DFT results

When gaseous SiCpF2 (name: (cyclopentadienyl)difluorosilicon) is calculated with ωB97M-V without VV10//ωB97X-D3(BJ), the permanent dipole moment is 1.90 D.
When the surface step ScCl* + H* → Sc* + HCl* on Al₃Sc(111) terminated by both Al and Sc is calculated with r2SCAN+rVV10//rev-vdW-DF2 (remark: this method puts whole depositions too far uphill), the reaction energy with each species adsorbed separately is 3.00 eV.